crystal; symmetry; method; result
Y₅Co₂Si; I4/mcm; r2SCAN meta-GGA; states at the Fermi level 0.62 per eV per atom
BaLa₈CoSi₆O₂₆; P1; r2SCAN+U; "field gradient Vzz (Ba) -9.81 ×10²¹ V/m²; field gradient's asymmetry (Ba) 0.02; quadrupole coupling size (Ba) 56.0 MHz; highest NQR line (Ba) 28.0 MHz; field gradient Vzz (Co) -6.35 ×10²¹ V/m²; field gradient's asymmetry (Co) 0.57"
Tl5Br2F3; C2/m; r2SCAN+rVV10; "hole mass (along b) 0.65 m_e; hole mass (at 19° from the normal to the ab plane) 0.80 m_e; hole mass (at 19° from a) 4.8 m_e"
Na₃VBr₆; C2; r2SCAN+U+rVV10; formation energy -1.47 eV/atom